Relaxed structures from a DFT study of these cases:
- an O vacancy with added H and F near the interface of amorphous Al2O3 on amorphous SiO2
- an O vacancy near the interface of amorphous Al2O3 on amorphous SiO2

They can include metastable forms and reference structures, such as a clean host or a free molecule. Learned potentials proposed many of the starting structures, and made any amorphous part.

A periodic cell (Al52FHO147Si35), relaxed in r2SCAN:
236
Lattice="11 0 0 0 11 0 0 0 24.3453" pbc="T T T"
Al 2.466 8.634 0.088
Al 5.426 0.955 0.19
Al 2.631 2.917 0.172
Si 7.216 7.395 0.235
O 3.054 6.158 0.33
O 4.278 8.64 0.301
O 1.162 1.98 0.4
O 4.189 2.158 0.546
Si 8.973 5.145 0.46
Al 6.066 4.907 0.713
O 2.583 10.322 0.727
Al 1.083 0.243 0.807
Al 10.64 2.843 0.869
O 8.209 8.387 1.13
O 9.533 1.598 1.179
O 7.73 4.355 1.203
Al 9.942 7.77 1.206
O 6.255 6.594 1.288
O 9.645 6.055 1.68
O 2.001 8.002 1.692
O 5.225 0.197 1.799
O 2.734 3.669 1.82
Al 4.253 9.711 1.839
Al 2.581 6.358 1.996
O 5.509 4.099 2.147
Al 4.269 2.921 2.223
O 0.053 3.625 2.416
Al 8.544 1.324 2.526
O 0.735 10.883 2.533
O 10.635 8.55 2.557
O 5.739 8.688 2.647
Al 7.465 9.175 2.631
O 7.568 10.886 2.766
Al 1.4 9.214 2.871
Al 10.408 5.175 3.037
Al 7.159 4.124 3.068
O 1.406 5.588 3.132
O 7.143 2.285 3.188
Al 1.639 3.689 3.234
Al 5.972 0.87 3.318
O 3.829 6.555 3.312
O 3.192 9.783 3.274
Al 5.58 7.033 3.427
O 4.474 1.988 3.703
O 8.844 4.361 3.712
Al 0.357 0.886 3.924
O 9.648 1.373 3.915
O 1.698 2.003 3.949
O 8.387 8.336 3.859
O 6.448 5.527 4.088
O 10.169 6.306 4.348
Al 10.246 8.044 4.263
O 2.878 4.04 4.5
O 1.018 8.607 4.505
Al 2.966 5.773 4.731
O 5.551 10.803 4.693
Al 3.9 10.193 4.827
Al 3.186 2.296 5.026
O 6.02 7.748 5.193
Al 9.377 2.368 5.339
Al 9.046 5.237 5.308
O 10.879 3.235 5.453
Al 7.817 8.261 5.529
O 0.223 10.928 5.457
O 3.006 0.497 5.681
O 3.582 8.705 5.744
O 4.28 5.797 5.938
Al 6.167 5.986 5.949
O 7.943 10.044 5.927
O 1.848 6.574 6.036
Al 1.881 8.331 5.965
O 9.779 8.431 6.048
O 8.337 3.637 6.059
O 8.011 6.505 6.132
Al 6.462 10.932 6.239
Al 9.649 10.373 6.364
Al 1.548 0.148 6.595
O 9.399 1.215 6.688
O 6.447 1.555 6.705
O 10.202 5.45 6.726
O 3.366 2.95 6.796
O 5.965 4.428 6.947
Al 4.875 8.099 6.897
Al 10.796 3.868 7.034
Al 7.051 3.074 7.103
O 5.673 9.693 7.153
Al 4.212 4.538 7.254
O 1.581 9.505 7.337
Al 9.495 6.867 7.533
Al 1.545 5.961 7.657
O 1.144 1.412 7.766
O 1.321 4.233 7.77
Al 2.269 2.806 8.244
O 9.956 10.429 8.152
Al 10.337 1.233 8.293
O 10.018 3.05 8.427
O 3.155 5.883 8.42
O 0.238 7.006 8.369
O 8.499 8.083 8.449
O 3.914 8.777 8.535
O 8.571 5.673 8.788
O 7.322 3.251 8.926
Al 5.527 9.629 8.92
O 4.218 3.768 9.028
Al 2.355 9.372 8.951
Al 7.232 6.949 9.121
Al 8.694 9.668 9.137
O 7.157 10.511 9.171
Al 8.888 4.047 9.333
O 4.875 0.17 9.635
Al 5.85 3.721 9.761
O 6.061 8.187 9.881
O 1.748 2.787 10.035
Al 3.902 5.433 9.961
O 2.257 10.826 9.962
Al 0.382 7.079 10.101
O 10.662 0.988 10.178
F 1.07 5.424 10.248
O 5.698 5.428 10.243
O 1.794 8.14 10.22
Al 6.504 0.67 10.397
Al 1.401 1.179 10.806
O 9.261 9.849 10.767
O 8.113 1.259 10.889
O 9.837 4.064 10.934
O 5.754 2.463 11.031
O 7.642 6.795 11.043
Al 3.885 10.802 11.044
H 3.155 3.352 11.071
O 3.914 6.816 11.132
Si 9.429 0.378 11.166
Al 0.699 3.842 11.216
O 10.198 7.343 11.232
Al 5.822 7.135 11.299
O 3.35 4.201 11.526
Si 2.806 7.94 11.556
O 3.529 9.299 11.841
O 5.666 10.94 11.867
O 2.956 1.01 11.991
O 7.52 3.952 12.042
Si 8.861 7.124 12.067
O 0.672 2.25 12.214
Si 9.053 4.287 12.409
Si 6.348 2.961 12.5
O 0.841 4.824 12.645
O 9.882 0.551 12.72
O 1.826 7.327 12.667
O 5.887 7.744 12.93
O 9.116 5.771 12.968
O 8.452 8.274 13.122
Si 3.663 4.07 13.219
O 5.264 3.914 13.254
Si 5.972 0.261 13.426
O 6.75 1.708 13.431
Si 10.521 1.893 13.358
O 9.551 3.175 13.437
Si 1.54 5.961 13.515
Si 3.118 1.14 13.626
O 3.012 2.745 13.868
O 3.046 5.378 13.895
Si 7.002 8.442 13.855
O 4.533 0.552 14.112
O 6.764 10.056 14.099
O 1.994 0.281 14.371
O 0.642 6.366 14.764
O 10.927 1.636 14.884
O 7.081 7.789 15.322
Si 0.974 0.626 15.594
Si 0.008 6.496 16.236
O 0.283 10.318 16.176
O 9.832 5.41 16.491
O 10.376 7.966 16.479
O 1.788 1.361 16.746
Si 6.913 7.858 16.922
O 1.206 6.261 17.276
O 5.451 7.272 17.277
Si 10.73 9.305 17.312
O 7.129 9.431 17.379
O 7.86 6.741 17.61
O 8.22 1.191 17.668
O 1.775 3.736 17.67
Si 8.891 5.522 17.823
O 3.255 8.293 17.946
O 8.24 4.022 18.024
Si 1.91 2.202 18.108
O 9.496 9.963 18.093
Si 8.021 10.593 18.146
Si 1.919 5.223 18.273
O 3.477 5.661 18.284
Si 4.271 7.085 18.333
O 0.773 8.959 18.476
Si 8.078 2.524 18.665
O 3.36 1.928 18.773
O 9.821 6.075 19.035
Si 2.267 8.956 19.035
O 0.805 1.703 19.201
O 6.599 2.29 19.311
O 2.704 10.467 19.295
O 7.362 10.766 19.622
O 1.169 5.205 19.715
Si 3.405 0.769 19.913
O 9.137 2.432 19.906
O 4.782 7.221 19.874
Si 6.418 0.951 20.235
O 4.906 0.428 20.266
Si 10.746 5.728 20.328
O 2.401 8.052 20.369
Si 0.88 1.416 20.82
O 9.783 4.707 21.122
Si 3.748 7.508 21.108
O 2.47 1.256 21.164
O 0.061 0.128 21.314
Si 9.661 3.133 21.291
O 0.114 6.824 21.417
O 0.18 2.641 21.595
O 6.749 1.305 21.739
O 3.502 6.216 22.019
O 4.395 8.697 21.984
O 10.078 8.978 22.177
O 8.672 2.798 22.515
Si 0.163 7.862 22.645
Si 10.254 10.516 22.602
O 8.811 0.197 22.824
Si 7.829 1.471 22.921
O 1.674 8.363 22.947
O 2.682 4.01 23.223
Si 5.151 9.121 23.32
Si 3.597 5.325 23.373
O 6.538 8.287 23.45
O 5.27 10.687 23.4
O 5.148 4.91 23.634
O 8.137 6.228 23.891
O 0.048 10.537 23.993
O 10.653 7.337 24.077
O 6.989 1.655 24.28
O 10.102 4.194 24.252

A periodic cell (Al52FHO147Si35, charge +1, net moment 1 μB), relaxed in r2SCAN:
236
Lattice="11 0 0 0 11 0 0 0 24.3453" pbc="T T T"
Al 2.451 8.338 0.055
Al 5.396 0.989 0.152
Al 2.559 2.921 0.17
O 2.947 6.313 0.236
Si 7.155 7.387 0.246
O 1.12 1.951 0.398
Si 8.955 5.134 0.435
O 4.253 8.656 0.362
O 4.126 2.161 0.541
Al 6.071 4.796 0.611
O 2.446 10.241 0.591
Al 0.967 0.196 0.707
Al 10.582 2.802 0.85
O 9.482 1.547 1.156
O 7.721 4.325 1.192
O 6.123 6.52 1.219
Al 9.872 7.751 1.217
O 8.118 8.301 1.229
Al 3.906 9.966 1.605
O 9.592 6.029 1.677
O 1.917 7.941 1.712
O 5.178 0.18 1.758
O 2.703 3.732 1.808
Al 2.461 6.27 1.976
O 5.501 4.102 2.116
Al 4.232 2.947 2.2
O 10.981 3.551 2.41
Al 8.537 1.259 2.529
O 0.672 10.842 2.452
O 10.547 8.531 2.573
Al 7.437 9.085 2.8
Al 1.302 9.173 2.833
O 7.538 10.826 2.782
O 5.813 8.483 2.92
Al 7.183 4.093 3.034
Al 10.382 5.144 3.011
O 1.264 5.524 3.038
Al 5.5 6.78 2.956
O 7.135 2.256 3.142
Al 1.573 3.683 3.239
O 3.103 9.846 3.16
Al 5.973 0.84 3.272
O 3.761 6.406 3.256
O 4.464 1.978 3.65
O 8.816 4.353 3.761
Al 0.366 0.841 3.852
O 9.663 1.359 3.905
O 1.702 1.973 3.872
O 6.414 5.602 3.995
O 8.401 8.332 4.045
O 10.213 6.274 4.35
Al 10.223 8.013 4.3
O 2.848 4.035 4.514
O 0.996 8.571 4.479
Al 3.901 10.226 4.664
O 5.566 10.822 4.693
Al 3.08 5.742 4.83
Al 3.177 2.248 4.96
Al 9.508 2.374 5.327
O 10.98 3.326 5.375
Al 9.23 5.194 5.371
O 0.248 10.897 5.4
O 3.001 0.47 5.57
O 3.586 8.735 5.568
Al 6.293 5.911 5.816
Al 7.923 8.227 5.763
O 6.148 7.72 5.92
Al 1.891 8.355 5.92
O 4.371 5.744 6.066
O 1.973 6.61 6.069
O 9.843 8.397 6.129
O 7.965 10.035 6.069
O 8.6 3.65 6.174
O 8.129 6.383 6.152
Al 6.485 10.968 6.252
Al 9.694 10.399 6.388
Al 1.577 0.146 6.535
O 9.524 1.236 6.681
O 6.608 1.582 6.719
O 3.49 2.791 6.733
O 6.158 4.314 6.693
O 10.482 5.503 6.787
Al 4.772 8.37 6.811
Al 10.947 3.835 7.027
Al 7.284 3.062 7.146
Al 4.46 4.248 7.092
O 5.544 9.883 7.233
O 1.656 9.525 7.294
Al 1.447 5.977 7.64
Al 9.634 6.88 7.599
O 1.208 1.427 7.676
O 1.533 4.232 7.684
Al 2.372 2.764 8.227
O 10.04 10.44 8.152
Al 10.448 1.244 8.323
O 10.15 3.06 8.418
O 0.303 7.133 8.426
O 8.522 8.104 8.408
O 3.861 8.537 8.401
O 2.976 6.127 8.735
H 3.397 7.039 8.677
O 7.431 3.389 8.926
O 4.32 3.9 8.889
O 8.852 5.718 8.863
Al 2.365 9.359 8.951
Al 5.664 9.62 8.979
Al 8.79 9.676 9.148
O 7.236 10.487 9.203
Al 7.458 6.901 9.261
Al 9.067 4.06 9.399
O 4.93 0.088 9.658
Al 5.929 3.786 9.775
O 6.074 8.084 9.791
O 1.824 2.738 9.934
O 2.347 10.828 9.915
O 10.761 0.975 10.164
Al 3.814 5.314 10.203
F 1.049 5.416 10.248
Al 0.436 7.091 10.177
O 1.822 8.201 10.282
Al 6.571 0.683 10.432
O 5.605 5.34 10.511
Al 1.5 1.2 10.796
O 9.358 9.85 10.766
O 8.204 1.249 10.856
O 5.837 2.447 10.954
O 9.903 4.05 10.962
O 7.67 6.795 11.078
Al 3.947 10.806 11.088
Si 9.527 0.386 11.162
O 3.921 6.873 11.172
Al 1.16 3.88 11.328
Al 5.808 7.086 11.308
O 10.204 7.359 11.254
O 3.075 4.277 11.555
Si 2.823 7.98 11.634
O 3.566 9.329 11.897
O 5.719 10.961 11.882
O 2.994 0.992 11.999
O 7.567 3.956 12.053
Si 8.9 7.107 12.129
O 0.795 2.282 12.209
Si 9.13 4.269 12.4
Si 6.352 3.003 12.461
O 10.006 0.572 12.697
O 0.781 4.885 12.718
O 1.826 7.351 12.71
O 5.917 7.808 12.889
O 9.129 5.753 12.999
O 5.195 3.939 13.1
Si 3.585 4.101 13.151
O 8.479 8.276 13.152
Si 10.62 1.93 13.339
Si 6.006 0.304 13.447
O 6.75 1.763 13.414
O 9.598 3.158 13.443
Si 3.145 1.158 13.638
Si 1.531 5.991 13.586
O 3.02 2.757 13.869
Si 7.015 8.48 13.853
O 3.017 5.374 13.968
O 4.564 0.571 14.121
O 6.817 10.099 14.1
O 2.045 0.268 14.391
O 0.621 6.454 14.805
O 0.003 1.663 14.87
O 7.036 7.819 15.317
Si 1.011 0.631 15.595
O 0.281 10.343 16.183
Si 10.941 6.548 16.254
O 9.763 5.455 16.475
O 10.293 8.012 16.498
O 1.812 1.362 16.762
Si 6.85 7.888 16.914
O 1.121 6.303 17.316
O 5.377 7.315 17.253
Si 10.671 9.355 17.312
O 7.064 9.457 17.383
O 8.117 1.227 17.642
O 7.779 6.766 17.615
O 1.721 3.765 17.651
Si 8.813 5.547 17.799
O 3.171 8.32 17.936
O 8.157 4.05 17.999
Si 1.87 2.236 18.102
O 9.438 10.038 18.072
Si 7.949 10.633 18.131
Si 1.855 5.246 18.27
O 3.412 5.696 18.293
Si 4.201 7.122 18.308
O 0.685 8.988 18.499
Si 7.983 2.556 18.634
O 3.301 1.989 18.821
O 9.745 6.074 19.023
Si 2.189 8.991 19.023
O 0.741 1.738 19.178
O 6.505 2.325 19.293
O 2.629 10.505 19.263
O 7.296 10.812 19.617
O 1.109 5.204 19.717
Si 3.328 0.79 19.915
O 9.044 2.452 19.882
O 4.723 7.277 19.853
Si 6.328 0.985 20.21
O 4.827 0.428 20.266
Si 10.678 5.729 20.301
O 2.338 8.107 20.376
Si 0.79 1.406 20.783
O 9.729 4.712 21.119
Si 3.681 7.526 21.075
O 10.951 0.108 21.23
O 2.373 1.238 21.171
Si 9.586 3.141 21.259
O 0.03 6.828 21.395
O 0.083 2.607 21.593
O 6.621 1.368 21.726
O 3.43 6.2 21.955
O 4.314 8.649 22.051
O 9.954 8.966 22.137
O 8.591 2.836 22.494
Si 10.129 10.516 22.511
Si 0.043 7.86 22.617
O 8.69 0.213 22.734
Si 7.744 1.508 22.864
O 1.554 8.322 22.954
O 2.549 4.062 23.266
Si 3.497 5.351 23.322
Si 5.096 9.126 23.346
O 5.183 10.695 23.408
O 6.496 8.31 23.484
O 5.024 4.889 23.633
O 8.026 6.183 23.903
O 10.901 10.556 23.912
O 10.5 7.329 24.049
O 6.931 1.717 24.248
O 10.079 4.177 24.238

A periodic cell (Al52FHO147Si35), relaxed in r2SCAN:
236
Lattice="11 0 0 0 11 0 0 0 24.3453" pbc="T T T"
Al 2.449 8.334 0.081
Al 5.338 0.934 0.18
Al 2.539 2.911 0.174
O 2.909 6.24 0.196
Si 7.176 7.345 0.172
O 4.27 8.544 0.303
Si 8.972 5.094 0.413
O 1.135 1.91 0.454
Al 6.056 4.736 0.549
O 4.078 2.128 0.571
O 2.536 10.139 0.708
Al 1.083 0.139 0.764
Al 10.579 2.755 0.865
O 9.42 1.556 1.147
O 7.712 4.298 1.141
O 6.126 6.478 1.123
Al 9.873 7.709 1.229
O 8.111 8.265 1.183
O 9.598 5.982 1.665
O 1.888 7.849 1.709
O 5.154 0.132 1.774
O 2.66 3.763 1.803
Al 4.094 9.709 1.752
Al 2.415 6.155 1.923
O 5.479 4.062 2.056
Al 4.183 2.944 2.219
O 10.962 3.544 2.41
Al 8.504 1.246 2.532
O 0.702 10.783 2.484
O 10.54 8.502 2.579
O 5.68 8.535 2.666
Al 7.38 9.082 2.715
Al 5.434 6.776 2.819
O 7.507 10.812 2.757
Al 1.332 9.104 2.858
Al 7.149 4.078 2.98
Al 10.338 5.108 3.047
O 7.099 2.241 3.13
O 1.277 5.491 3.145
O 3.73 6.36 3.148
O 3.135 9.693 3.247
Al 5.924 0.828 3.276
Al 1.523 3.616 3.281
O 4.435 1.962 3.656
O 8.761 4.327 3.742
O 6.394 5.647 3.839
Al 0.345 0.766 3.885
O 9.653 1.331 3.892
O 1.672 1.907 3.881
O 8.319 8.316 3.964
O 10.113 6.278 4.322
Al 10.178 8.012 4.303
O 2.83 3.955 4.494
O 0.959 8.573 4.515
Al 2.908 5.71 4.702
O 5.524 10.767 4.663
Al 3.878 10.132 4.774
Al 3.147 2.193 4.982
Al 9.476 2.379 5.301
O 10.949 3.337 5.344
Al 9.091 5.235 5.36
O 0.22 10.861 5.441
O 2.972 0.429 5.618
Al 6.158 5.969 5.632
O 6.039 7.785 5.737
Al 7.82 8.238 5.678
O 3.551 8.692 5.748
O 4.282 5.715 5.841
O 1.8 6.532 5.933
Al 1.852 8.285 5.968
O 7.954 10.056 5.96
O 8.558 3.645 6.148
O 7.957 6.406 6.085
O 9.748 8.375 6.114
Al 6.48 10.973 6.196
Al 9.647 10.399 6.39
O 6.545 1.622 6.542
O 6.109 4.375 6.54
Al 1.545 0.078 6.595
O 9.483 1.241 6.653
O 10.293 5.529 6.746
O 3.45 2.804 6.776
Al 10.827 3.9 6.99
Al 4.405 4.307 6.951
Al 4.795 8.302 6.983
Al 7.179 3.097 7.062
O 5.645 9.854 7.205
O 1.614 9.458 7.367
O 1.421 4.258 7.643
Al 1.461 6.018 7.616
Al 9.563 6.917 7.622
O 1.146 1.408 7.671
H 5.326 6.906 7.895
Al 2.236 2.786 8.173
O 9.965 10.456 8.155
Al 10.382 1.268 8.302
O 10.074 3.088 8.396
O 2.895 6.502 8.401
O 0.205 7.055 8.458
O 8.46 8.134 8.454
O 4.01 8.915 8.624
O 4.45 4.369 8.748
O 7.311 3.387 8.847
O 8.675 5.745 8.81
Al 2.379 9.348 9.025
Al 5.614 9.836 8.974
O 7.216 10.714 9.149
Al 4.382 6.251 9.231
Al 8.683 9.745 9.163
Al 8.943 4.076 9.345
Al 7.514 6.954 9.477
O 4.935 0.363 9.669
Al 5.894 4.006 9.752
O 6.235 8.339 9.845
O 1.96 2.744 9.916
O 6.098 5.776 9.955
O 2.322 10.844 9.97
O 10.75 1.026 10.136
F 1.173 5.364 10.224
Al 0.514 7.009 10.19
O 1.875 8.151 10.326
Al 6.573 0.898 10.419
Al 1.498 1.243 10.79
O 9.236 9.963 10.788
O 8.214 1.431 10.852
O 9.636 4.218 10.919
O 5.842 2.744 11.03
O 4.177 6.919 10.969
Si 9.498 0.498 11.144
Al 3.955 10.887 11.07
O 7.792 7.044 11.243
O 10.356 7.456 11.318
Al 1.535 3.937 11.38
Al 5.946 7.458 11.378
Si 3.001 7.931 11.554
O 3.746 9.304 11.756
O 5.784 0.078 11.861
O 3.206 4.073 11.863
O 2.977 0.956 12.092
O 0.832 2.377 12.149
Si 9.075 7.25 12.246
O 7.475 4.222 12.322
Si 9.087 4.409 12.423
Si 6.318 3.169 12.597
O 0.844 4.984 12.645
O 10.026 0.682 12.664
O 2.186 7.288 12.763
O 6.027 8.033 12.991
O 9.251 5.871 13.074
Si 10.662 2.046 13.277
O 8.661 8.402 13.295
Si 6.078 0.378 13.434
O 6.762 1.855 13.429
O 9.636 3.263 13.401
Si 3.59 4.001 13.417
O 5.21 3.975 13.441
Si 1.614 5.993 13.61
Si 3.184 1.064 13.73
Si 7.178 8.643 13.935
O 4.626 0.464 14.136
O 3.076 2.62 14.135
O 6.995 10.262 14.119
O 2.935 5.244 14.239
O 2.087 0.162 14.49
O 0.618 6.561 14.742
O 0.1 1.746 14.792
O 7.133 7.944 15.38
Si 0.99 0.655 15.579
Si 10.938 6.594 16.195
O 0.135 10.431 16.153
O 9.753 5.505 16.446
O 10.286 8.047 16.492
O 1.742 1.343 16.809
Si 6.866 7.926 16.959
O 5.391 7.319 17.23
O 1.106 6.315 17.268
Si 10.645 9.399 17.294
O 7.03 9.485 17.475
O 8.133 1.243 17.689
O 1.656 3.77 17.663
O 7.786 6.79 17.656
Si 8.829 5.569 17.789
O 3.183 8.33 17.911
O 8.179 4.066 17.993
Si 1.82 2.245 18.122
O 9.42 10.023 18.126
Si 1.837 5.266 18.231
O 3.401 5.693 18.22
Si 7.948 10.653 18.187
Si 4.198 7.114 18.266
O 0.716 9.057 18.439
Si 7.996 2.586 18.659
O 3.259 2.02 18.836
O 9.758 6.063 19.027
Si 2.206 9.012 18.994
O 0.708 1.753 19.222
O 6.518 2.366 19.324
O 2.669 10.513 19.267
O 1.136 5.266 19.707
O 7.303 10.85 19.672
O 4.704 7.237 19.818
Si 3.319 0.819 19.925
O 9.044 2.5 19.918
Si 6.332 1.027 20.242
O 4.824 0.496 20.284
Si 10.699 5.758 20.306
O 2.332 8.111 20.341
Si 0.771 1.401 20.819
Si 3.666 7.508 21.041
O 2.358 1.238 21.188
O 9.79 4.732 21.159
O 10.95 0.09 21.258
Si 9.579 3.167 21.307
O 0.014 6.893 21.376
O 0.053 2.579 21.659
O 6.63 1.374 21.761
O 3.4 6.183 21.922
O 4.33 8.632 21.994
O 9.933 8.991 22.233
O 8.543 2.889 22.52
Si 0.048 7.877 22.642
Si 10.152 10.544 22.578
O 8.73 0.278 22.812
Si 7.729 1.538 22.917
O 1.564 8.338 22.962
O 2.545 4.005 23.224
Si 3.475 5.311 23.278
Si 5.099 9.077 23.309
O 6.515 8.272 23.413
O 5.199 10.645 23.411
O 5.01 4.851 23.569
O 8.079 6.154 23.854
O 10.983 10.584 23.944
O 10.534 7.302 24.066
O 10.109 4.136 24.238
O 6.86 1.72 24.27

A periodic cell (Al52FHO147Si35, charge +2), relaxed in r2SCAN:
236
Lattice="11 0 0 0 11 0 0 0 24.3453" pbc="T T T"
Al 2.408 8.42 0.019
Al 5.389 1.033 0.115
Al 2.534 2.928 0.141
O 2.921 6.37 0.224
Si 7.133 7.452 0.238
O 1.072 1.984 0.347
Si 8.934 5.207 0.426
O 4.205 8.739 0.357
O 4.123 2.203 0.507
O 2.374 10.328 0.549
Al 6.05 4.859 0.601
Al 0.867 0.245 0.696
Al 10.558 2.861 0.822
O 9.499 1.573 1.157
O 7.698 4.382 1.178
O 6.1 6.584 1.213
Al 9.868 7.806 1.195
O 8.108 8.356 1.221
Al 3.829 10.082 1.547
O 5.158 0.231 1.736
O 9.544 6.092 1.692
O 1.889 8.039 1.686
O 2.676 3.711 1.789
Al 2.431 6.376 1.943
O 5.481 4.165 2.114
Al 4.226 2.985 2.164
O 10.964 3.592 2.396
Al 8.526 1.296 2.51
O 0.642 10.927 2.465
O 10.533 8.579 2.569
Al 7.438 9.122 2.796
Al 1.272 9.254 2.822
O 7.524 10.867 2.775
Al 5.481 6.811 2.942
Al 7.174 4.139 3.006
Al 10.363 5.189 2.993
O 1.238 5.591 2.972
O 5.841 8.495 3.01
O 7.122 2.301 3.12
O 3.068 9.956 3.128
Al 5.961 0.888 3.24
Al 1.566 3.756 3.197
O 3.73 6.489 3.219
O 4.433 2.035 3.634
O 8.802 4.379 3.743
Al 0.334 0.936 3.856
O 9.62 1.418 3.923
O 1.63 2.096 3.986
O 6.414 5.642 4.002
O 8.414 8.386 4.049
Al 10.23 8.034 4.288
O 10.236 6.293 4.374
O 2.807 4.146 4.482
O 0.995 8.613 4.468
Al 3.875 10.361 4.613
O 5.562 10.886 4.678
Al 3.053 5.842 4.795
Al 3.189 2.395 4.983
Al 9.349 2.496 5.293
O 10.746 3.578 5.371
Al 9.294 5.161 5.379
O 0.277 10.951 5.388
O 3.577 8.849 5.516
O 3.038 0.591 5.59
Al 6.299 5.952 5.797
Al 7.955 8.284 5.754
O 4.394 5.88 5.942
Al 1.889 8.431 5.913
O 8.365 3.733 6.133
O 1.961 6.698 6.134
O 6.216 7.739 6.113
O 9.841 8.459 6.13
O 7.957 10.109 6.087
Al 6.466 0.067 6.233
O 8.199 6.428 6.155
Al 9.697 10.522 6.287
Al 1.607 0.233 6.52
O 9.532 1.339 6.62
O 6.531 1.69 6.695
O 3.527 3.01 6.711
Al 4.773 8.51 6.721
O 10.554 5.554 6.902
Al 0.017 3.857 7.058
O 6.068 4.631 7.06
Al 7.101 3.199 7.192
O 5.567 9.972 7.247
Al 4.29 4.596 7.261
O 1.725 9.607 7.307
O 1.232 1.556 7.614
Al 9.604 6.896 7.55
O 1.562 4.295 7.739
Al 1.347 6.054 7.702
O 10.062 10.54 8.047
Al 10.49 1.331 8.258
Al 2.502 2.841 8.26
O 10.116 3.106 8.387
O 3.314 5.983 8.442
O 3.963 8.541 8.378
H 3.68 6.907 8.46
O 0.217 7.255 8.54
O 8.611 8.098 8.484
O 8.665 5.683 8.769
Al 2.488 9.399 8.934
O 7.359 3.3 8.991
O 4.197 3.724 8.998
Al 5.68 9.482 8.967
Al 8.864 9.731 8.997
O 7.275 10.281 9.301
Al 8.984 4.052 9.369
Al 7.678 6.955 9.473
O 6.129 7.827 9.662
O 5.024 10.935 9.737
O 1.909 2.684 9.938
Al 5.83 3.606 9.868
O 2.466 10.841 9.912
O 10.888 0.945 10.084
F 1.768 5.244 10.217
Al 3.668 5.184 10.247
Al 0.024 8.015 10.17
O 1.781 8.312 10.274
Al 6.644 0.49 10.542
O 5.541 5.215 10.493
O 9.924 9.587 10.467
Al 1.633 1.175 10.798
O 8.376 0.793 10.907
O 9.814 4.052 10.897
Si 9.828 0.164 11.089
O 5.919 2.261 11.051
O 3.866 6.803 11.074
O 7.693 6.64 11.191
Al 4.027 10.719 11.166
Al 1.412 3.822 11.348
Al 5.761 6.901 11.287
O 10.231 7.117 11.34
Si 2.79 7.909 11.602
O 3.249 4.051 11.706
O 3.61 9.216 11.873
O 5.777 10.803 11.971
O 3.084 0.906 12.074
O 7.562 3.831 12.109
O 0.909 2.222 12.178
Si 8.945 6.897 12.259
Si 9.145 4.109 12.377
O 10.355 0.303 12.6
Si 6.399 2.852 12.574
O 0.839 4.825 12.65
O 1.872 7.301 12.744
O 5.925 7.693 12.838
O 9.154 5.543 13.109
O 8.497 8.123 13.195
Si 10.755 1.765 13.272
O 9.62 2.884 13.283
O 5.272 3.767 13.279
Si 3.659 3.958 13.308
Si 6.069 0.159 13.536
O 6.854 1.594 13.475
Si 1.562 5.91 13.574
Si 3.209 1.037 13.727
Si 7.004 8.319 13.866
O 3.063 2.624 14.018
O 3.034 5.272 14.013
O 4.635 0.456 14.202
O 6.865 9.934 14.153
O 2.104 0.124 14.439
O 0.067 1.551 14.818
O 0.615 6.345 14.776
O 6.987 7.641 15.313
Si 1.042 0.527 15.612
Si 10.955 6.457 16.239
O 0.258 10.272 16.185
O 9.77 5.373 16.46
O 10.313 7.926 16.472
O 1.822 1.29 16.767
Si 6.837 7.783 16.918
O 1.138 6.215 17.294
O 5.37 7.216 17.268
Si 10.659 9.265 17.306
O 7.056 9.364 17.348
O 8.132 1.133 17.629
O 7.785 6.679 17.613
O 1.693 3.685 17.675
Si 8.825 5.464 17.789
O 3.152 8.226 17.914
O 8.179 3.963 17.979
Si 1.862 2.156 18.116
O 9.415 9.924 18.068
Si 7.936 10.54 18.118
Si 1.853 5.17 18.28
O 3.411 5.612 18.322
Si 4.188 7.044 18.319
O 0.68 8.928 18.491
Si 7.996 2.471 18.615
O 3.293 1.939 18.843
O 9.757 6.01 19.004
Si 2.19 8.935 18.993
O 0.735 1.613 19.173
O 2.666 10.443 19.2
O 6.508 2.249 19.252
O 7.275 10.732 19.6
O 1.108 5.157 19.727
Si 3.33 0.717 19.91
O 9.047 2.378 19.875
O 4.712 7.254 19.856
Si 6.328 0.927 20.192
O 4.828 0.374 20.284
Si 10.672 5.676 20.297
O 2.324 8.088 20.368
Si 0.786 1.33 20.788
O 9.711 4.66 21.104
Si 3.668 7.524 21.069
O 2.363 1.119 21.172
Si 9.612 3.083 21.234
O 10.907 0.083 21.301
O 0.012 6.779 21.395
O 0.131 2.594 21.542
O 6.641 1.361 21.694
O 3.402 6.209 21.951
O 4.285 8.657 22.049
O 9.905 8.91 22.142
O 8.672 2.744 22.502
Si 10.067 10.454 22.546
Si 0.018 7.822 22.604
O 8.616 0.12 22.768
Si 7.746 1.47 22.85
O 1.512 8.346 22.925
O 2.509 4.1 23.271
Si 3.462 5.384 23.324
Si 5.057 9.176 23.33
O 5.123 10.748 23.377
O 6.465 8.383 23.494
O 4.989 4.924 23.64
O 7.994 6.244 23.894
O 10.8 10.475 23.978
O 10.502 7.293 24.053
O 6.937 1.726 24.232
O 10.048 4.241 24.232
